Computed values

- the aqueous cleavage of the Si-Br bond of SiH3-Br by water, 3 further explicit waters, in pure water, associative path: DLPNO-CCSD(T)/CBS//B3LYP-D4 plus ωB97M-V/SMD solvation (remark: this method missed its lab check) Gibbs energy of the reactant complex relative to the separated reactants (25 °C) 22.9 kJ/mol, Gibbs energy of the intermediate relative to the separated reactants (adduct, 25 °C) 10.9 kJ/mol, Gibbs energy of the second transition state relative to the separated reactants (Si-Br breaks and H transfer, 25 °C) 21.7 kJ/mol, Gibbs energy of the product complex relative to the separated reactants (25 °C) -14.9 kJ/mol